Calculations on the etch step (*Si)GeH2Cl + HCl(g) → *SiH + GeH2Cl2(g) (HCl breaking the last Ge-Si back bond) on H-terminated Si(111) (one H per surface Si atom) (simulation cell of 1.15 nm²) with RPBE//r2SCAN+rVV10 (remark: r2SCAN+rVV10 missed its lab check on barriers) yield an energy barrier from the adsorbed reactants to the transition state of 2.00 eV, an ETS (relative to separated reactants) of 1.99 eV and an activation energy of the reverse reaction starting from the adsorbed products of 2.32 eV.
With transition-state theory on rev-vdW-DF2//r2SCAN+rVV10, we obtain for the reaction SiMe3(NEt2) → SiMe3* + NEt2* (SiMe3(NEt2) = (diethylamino)trimethylsilane) on clean W(110) surface (1.13 nm² supercell, gas pressure 10 Pa) (remark: this method missed its lab check on sticking probabilities; with estimated vibrations) a log10(k/s⁻¹) from the adsorbed state at 250 °C of 4.4.
Calculations on one impact of a neutral 5 eV H atom on single-layer MoS2 (incident along the normal, aimed at a point 0.1 Å from the highest Mo atom, on a line that passes 1.77 Å from S at the top and 1.80 Å from S at the top, slab at 0 K, at the moment of the greatest force on the projectile) with r2SCAN+rVV10 on r2SCAN geometries (remark: not checked against measurements; one trajectory, not a mean) yield a potential energy referenced to the undisturbed surface and a distant projectile of 4.90 eV.
Calculations on amorphous SiO2 with one added Bi atom (q = +3, midgap Fermi level, mean over the most stable site in each supercell) with PBEsol on r2SCAN geometries (remark: not checked against measurements; a learned potential made the glass) yield a formation energy with μ_Bi = E(bulk Bi) of 6.52 eV and a solution energy (atomic Bi reference) of 3.61 eV.
With ωB97M-V/SMD//B3LYP-D4, we obtain for Si-O bond breaking by H2O in the water-solvated Si(OSiH3)3-OSiH3 cluster model of SiO2 (associative mechanism, in pure water, 3 extra water molecules treated explicitly) (remark: this method missed its lab check) a Gibbs free energy barrier at 25 °C (largest rise from the reactants or any preceding minimum) of 89.0 kJ/mol and a decadic logarithm of the Eyring–Polanyi rate per bond in s⁻¹ at 25 °C in neat water of -2.8.
With r2SCAN+rVV10, we obtain for wurtzite GaN co-doped with Mg (8.33% of cation sites) and Zr (8.33% of cation sites) ((0001) film, in-plane biaxial strain +2%, a single quasi-random Ga40Mg4Zr4N48 configuration) a mean Z*⊥(N), perpendicular to c of -2.72 e and a mean Born dynamical charge of N along [0001] or [001] (c axis) of -2.88 e.
Calculations on the aqueous equilibrium [Au(H2O)4]³⁺ + NH3 ⇌ [Au(NH3)(H2O)3]³⁺ + H2O with LC-ωPBE-D3(BJ)/SMD//B3LYP-D4 with no outer waters (remark: the same calculation in ωB97M-V/SMD missed its lab check; the method's mean absolute error on like measurements is 8.8 log units) yield a log10 of the stability constant at 25 °C of 23.5.
Calculations on As on Al's site in α-Al2O3 in R-3c (neutral) with PBEsol (partly with r2SCAN force constants) + T-matrix (remark: not checked against measurements) yield a phonon-scattering resonance frequency f_res of 4.8 THz.
Calculations on La–Ce co-doped polar o-phase Hf0.5Zr0.5O2 (Pca2_1) with La on 12.5% and Ce on 6.25% of cation sites, compensated by vacancies on 3.12% of O sites (stress-free, Hf13Zr13La4Ce2O62 SQS supercell, one configuration) with HSE06 (remark: not checked against measurements; the polar phase is strongly distorted) yield a one third of the trace of the optical dielectric tensor of 4.53.
With RPBE, we obtain for Mn on Ag's site in Ag in Fm-3m an on-site magnetic moment of the solute of 4.3 μB and a defect-induced change in total magnetic moment of 4.4 μB.
Calculations on the gas-phase dissociative ionization e⁻ + Ga(SMe)3 → Ga(SMe)2 + SMe⁺ + 2 e⁻ with ωB97M-V//ωB97X-D3(BJ) (remark: not checked against measurements) yield a thermochemical reaction threshold ΔE(0 K) of 12.53 eV.
Calculations on a Ga atom (neighbours O at 1.83, 1.93, 1.93 and 2.34 Å; H at 1.53 Å; nearest metal Ga at 3.00 Å; 1.53 Å from the defect) at an O vacancy holding one H (charge -1; as H on metal; the missing O was bonded to 1 In and 3 Ga; nearest metals In at 2.0 Å, Ga at 2.1 Å, Ga at 2.2 Å, Ga at 2.4 Å and Ga at 3.2 Å) in amorphous In-Ga-O with In:Ga = 1:2 with r2SCAN ΔSCF (remark: not checked against measurements; a learned potential made the glass; metals trap two of the electrons, and in HSE06 such forms are almost never as stable as charge +1; without the cell's charged background, about 0.2 eV higher per unit of positive charge) yield a Ga 2p core-level shift (CLS) from the mean Ga binding energy in the pristine film of -0.50 eV.
With r2SCAN+rVV10, we obtain for a 5-layer stack of BN in Ab Ca Ac Ba Ab stacking (stacking listed bottom to top, anions in uppercase) (remark: not checked against measurements) an energy of the conduction band bottom at M with the top-side vacuum level set to zero of -1.348 eV, a layer-projected weight of the conduction band minimum (CBM) on layer 1 from the bottom of 12 %, a layer-projected weight of the conduction band minimum (CBM) on layer 2 from the bottom of 36 %, a layer-projected weight of the conduction band minimum (CBM) on layer 3 from the bottom of 34 %, a layer-projected weight of the conduction band minimum (CBM) on layer 4 from the bottom of 16 % and a layer-projected weight of the conduction band minimum (CBM) on layer 5 from the bottom of 3 %.
With HSE06 (partly with r2SCAN force constants) + T-matrix and Boltzmann transport, we obtain for Gd on a lattice site in cubic diamond (carbon) (q = -1, defect density 1×10²⁰ cm⁻³, RTA at 300 K, without phonon-carrier scattering) (remark: the same calculation in r2SCAN missed its lab check on dopants that give free carriers; from a small supercell, whose images affect the defect strongly) a vibrational frequency below which modes carry 50% of the phonon heat flux of 12 THz and a phonon mean free path at 50% cumulative thermal conductivity of 110 nm.
Calculations on the reaction Al(CH3)2Cl* + TiCl4* → Al(CH3)2Cl2* + TiCl3* on Al-terminated Al3Ti(110) with r2SCAN+rVV10//rev-vdW-DF2 (remark: this method puts whole depositions too far uphill; an adsorbate has partly split; may include the slab's own magnetism) yield a ΔE of reaction with adsorbates at infinite separation of 0.19 eV.
With PBE0-D3(BJ)//ωB97X-D3(BJ), we obtain for the gas-phase dissociative electron attachment e⁻ + MoF2Cl2 → MoF2Cl⁻ + Cl (remark: not checked against measurements) a thermochemical reaction threshold ΔE(0 K) of 1.70 eV.